Li2SiTe3 (No. 44); DFT-PBEsol; average volume per atom: 29 Å³/atom
Ga5N4Sb (No. 160); DFT-PBEsol; average volume per atom: 14 Å³/atom
Mn2Cl2BrI (No. 160), +0.5% uniaxial strain along [0001]; rev-vdW-DF2; average volume per atom: 26 Å³/atom
Hg2Cs2Br2I3Cl (No. 6), +0.8% uniaxial strain along [001]; DFT-r2SCAN; average volume per atom: 46 Å³/atom
FeRuSr2O6 (No. 12), +1% uniaxial strain along [100]; DFT-HSE06; average volume per atom: 12 Å³/atom
MnNiO2F2 (No. 65); rVV10 (remark: not the ground state); average volume per atom: 11 Å³/atom
Ga2In3P5 (No. 5); SevenNet-l3i5 (machine-learned potential); average volume per atom: 24 Å³/atom
In4SeS (No. 38), +1% biaxial strain in the (001) plane; MACE-MPA-0 (machine-learned potential); average volume per atom: 28 Å³/atom
Ga4BPAs4 (No. 44); DFT-PBEsol; average volume per atom: 20 Å³/atom
VAg3Se4 (No. 44); SevenNet-l3i5 (machine-learned potential) (remark: doubtful: it relaxed to a cell whose proportions differ from the given one's by over 8%); average volume per atom: 27 Å³/atom
Fe2LaSrO5 (No. 123); PET-OMat-S (machine-learned potential); average volume per atom: 14 Å³/atom
Pb4GeS5 (No. 79); DFT-PBEsol; average volume per atom: 25 Å³/atom